First-principles data

r2SCAN+rVV10 predicts that AuMgKTe2 in Cmme has an electron mass (along b) of 0.39 m_e, an electron mass (along a) of 0.55 m_e and an electron mass (along c) of 0.61 m_e. r2SCAN shifted to the HSE06 gap predicts that SrGeO3 in P2_12_12_1 has an onset of direct absorption at 1 per μm of 5.47 eV, a calculated onset above band gap of 0.05 eV, an onset of direct absorption at 10 per μm of 6.25 eV, a direct absorption at 589 nm of 0.00 per μm and an efficiency of an ideal solar cell 0.5 μm thick by direct absorption of 0.0 %.